r²SCAN gives a Zn atom (bonded to 4 O; 2.10 Å from the defect) at an O vacancy holding one H (charge +1; as H on metal; the missing O was bonded to 1 Ga and 2 Zn; nearest metals Ga at 1.7 Å, Zn at 2.0 Å, Zn at 2.1 Å, Ga at 3.0 Å and Zn at 3.4 Å) in amorphous ternary oxide containing gallium and zinc in a mole ratio of 1 to 2 (remark: such values missed their lab check; a learned potential made the glass) a quadrupole coupling C_Q of ⁶⁷Zn of 29.1 MHz and a field-gradient asymmetry η of 0.52.
r²SCAN predicts that a Zn atom (bonded to 4 O; 3.40 Å from the defect) at interstitial H (charge -1; as a hydroxyl; nearest metals Zn at 2.4 Å, Zn at 2.4 Å, Zn at 2.7 Å, Zn at 2.7 Å and Zn at 3.0 Å) in amorphous ternary oxide containing indium and zinc in a mole ratio of 1 to 5 (remark: such values missed their lab check; a learned potential made the glass; it may ionize in a larger cell; metals trap two of the electrons, and in HSE06 such forms are almost never as stable as charge +1; includes a lasting rearrangement of the glass) has a quadrupole coupling C_Q of ⁶⁷Zn of -12.2 MHz and a field-gradient asymmetry η of 0.28.